Relaxed structures from a DFT study of these cases:
- a Ge dangling bond (backed by three Ge) with added Cl near the interface of GeO2 on Ge(001)
- a Ge dangling bond (backed by three Ge) near the interface of GeO2 on Ge(001)

They can include metastable forms and reference structures, such as a clean host or a free molecule. Learned potentials proposed many of the starting structures, and made any amorphous part.

A periodic cell (ClGe124H5O63), relaxed in HSE06:
193
Lattice="11.3532 0 0 0 11.3532 0 0.4811 -0.3806 28.5721" pbc="T T T"
O 8.175 2.048 0.007
H 4.315 9.367 0.082
O 5.007 4.872 0.164
O 5.81 0.615 0.519
O 8.592 8.247 0.833
O 3.164 2.845 0.874
H 11.17 5.45 1.055
Ge 7.208 1.367 1.32
Ge 2.041 7.439 1.311
Ge 9.776 9.484 1.349
Ge 1.981 1.659 1.474
Ge 4.285 4.043 1.548
Ge 3.862 9.19 1.515
Ge 10.196 4.382 1.556
Ge 7.464 7.126 1.681
Ge 0.202 8.396 2.686
Ge 8.596 11.191 2.671
Ge 0.18 2.755 2.776
Ge 5.918 2.782 2.849
Ge 2.944 5.643 2.779
Ge 3.05 11.187 2.75
Ge 5.737 8.362 2.877
Ge 8.746 5.604 3.054
Ge 10.067 1.261 4.104
Ge 4.494 1.259 4.191
Ge 1.552 4.199 4.219
Ge 1.521 9.877 4.181
Ge 7.188 9.861 4.198
Ge 7.262 4.165 4.336
Ge 4.397 6.915 4.299
Ge 10.223 7.048 4.298
Ge 3.022 2.727 5.559
Ge 8.708 2.68 5.618
Ge 2.96 8.421 5.606
Ge 8.678 8.458 5.595
Ge 0.104 11.254 5.613
Ge 5.81 5.543 5.73
Ge 0.203 5.579 5.715
Ge 5.857 11.254 5.689
Ge 1.569 1.328 6.987
Ge 10.107 4.117 7.047
Ge 7.271 7.02 7.029
Ge 4.403 9.816 7.04
Ge 7.286 1.31 7.088
Ge 4.394 4.102 7.093
Ge 1.608 7.003 7.103
Ge 10.064 9.845 7.073
Ge 2.978 -0.097 8.412
Ge 8.665 5.555 8.411
Ge 8.677 -0.102 8.523
Ge 0.185 2.719 8.468
Ge 5.838 2.707 8.494
Ge 3.005 5.558 8.514
Ge 5.84 8.411 8.464
Ge 11.494 8.405 8.475
Ge 4.377 1.294 9.877
Ge 10.13 1.309 9.916
Ge 1.576 4.128 9.927
Ge 7.265 4.167 9.862
Ge 10.066 6.942 9.855
Ge 4.45 6.981 9.906
Ge 1.593 9.834 9.851
Ge 7.231 9.831 9.917
Ge 0.205 -0.138 11.306
Ge 5.767 -0.108 11.31
Ge 8.705 2.782 11.274
Ge 5.845 5.534 11.316
Ge 11.476 5.548 11.303
Ge 8.644 8.344 11.273
Ge 3.017 8.433 11.279
Ge 3.003 2.703 11.352
Ge 7.214 1.383 12.607
Ge 1.589 6.984 12.639
Ge 10.146 9.71 12.63
Ge 7.22 6.965 12.743
Ge 1.584 1.269 12.785
Ge 4.448 4.123 12.771
Ge 10.086 4.155 12.785
Ge 4.374 9.841 12.787
Ge 8.649 -0.142 13.789
Ge 2.976 5.59 14.078
Ge 11.583 8.341 14.137
Ge 5.899 2.725 14.212
Ge 11.53 2.712 14.18
Ge 8.671 5.617 14.184
Ge 5.766 8.368 14.163
Ge 2.985 -0.117 14.3
Ge 10.055 1.1 15.299
Ge 7.355 9.831 15.298
Ge 1.655 4.151 15.53
Ge 7.185 4.312 15.626
Ge 10.178 6.938 15.601
Ge 4.202 7.062 15.612
Ge 4.516 1.285 15.679
Ge 1.538 9.755 15.722
O 8.697 1.637 16.322
Ge 9.182 8.922 16.601
Ge 10.903 10.731 16.747
Ge 3.337 3.051 16.949
O 10.266 3.755 16.852
Ge 11.316 5.192 16.921
Ge 5.547 5.55 16.906
Ge 5.927 10.996 16.867
Ge 8.644 3.159 17.196
Ge 2.836 8.337 17.279
O 4.484 4.273 17.536
O 6.3 6.49 18.211
O 8.379 8.745 18.175
O 10.821 0.158 18.358
O 2.542 2.471 18.413
H 11.625 5.409 18.384
Ge 4.562 9.654 18.41
Cl 7.025 0.525 18.525
O 1.936 7.299 18.482
O 3.888 11.05 19.257
O 10.579 7.406 19.401
Ge 8.268 3.145 19.633
O 6.723 4.018 19.553
O 1.055 9.61 19.583
Ge 9.142 8.383 19.691
O 5.404 8.736 19.668
Ge 6.286 7.24 19.792
Ge 0.88 7.887 19.765
Ge 11.103 10.735 19.887
Ge 2.631 2.968 20.081
O 9.682 4.065 20.156
O 3.836 4.199 20.303
O 1.125 3.718 20.486
O 7.879 7.513 20.491
O 9.712 9.838 20.479
Ge 5.494 4.428 20.734
Ge 4.013 0.222 20.906
O 8.056 1.973 20.936
O 11.662 0.583 20.976
O 5.6 6.15 20.985
O 2.965 1.594 21.087
Ge 10.96 3.857 21.319
O 5.641 0.651 21.35
O 1.213 7.493 21.43
O 3.534 10.243 21.91
Ge 6.658 1.905 21.991
O 5.906 3.478 22.138
O 10.939 5.315 22.231
O 10.649 2.62 22.496
Ge 11.325 1.026 22.626
O 5.703 8.418 22.594
Ge 0.429 6.702 22.793
O 10.208 -0.128 23.242
Ge 4.462 9.524 23.189
O 7.133 1.492 23.606
O 10.442 7.536 23.597
O 1.367 1.027 23.668
O 3.418 2.944 23.674
O 7.707 6.419 23.713
Ge 6.124 7.178 23.777
O 1.724 6.317 23.899
O 4.675 6.163 23.98
H 3.936 3.632 24.1
O 3.276 8.662 24.134
O 5.106 10.847 24.126
Ge 6.647 0.133 24.579
Ge 2.114 2.288 24.61
Ge 9.236 6.728 24.607
Ge 3.205 6.977 24.569
O 7.987 10.37 24.594
Ge 9.594 -0.302 24.872
O 0.938 3.543 24.876
O 10.032 5.274 25.16
O 6.043 8.228 25.182
O 10.472 9.772 25.643
H 9.588 0.996 25.655
Ge 11.236 4.329 25.999
O 8.729 7.637 26.022
O 2.776 1.58 26.058
O 6.486 0.709 26.225
O 3.096 6.732 26.296
Ge 7.101 8.032 26.535
O 1.7 10.246 26.484
O 10.386 3.039 26.827
Ge 11.56 9.475 26.94
O 0.504 7.766 26.985
Ge 2.679 0.189 27.084
O 0.88 5.125 27.205
O 6.416 6.64 27.323
Ge 1.764 6.634 27.449
O 4.238 10.82 27.394
Ge 5.973 -0.366 27.493
O 6.909 9.489 27.474
O 8.103 4.343 27.705
Ge 9.366 3.245 28.243
O 1.832 0.643 28.538
Ge 6.954 5.432 28.467
O 10.863 9.932 28.479
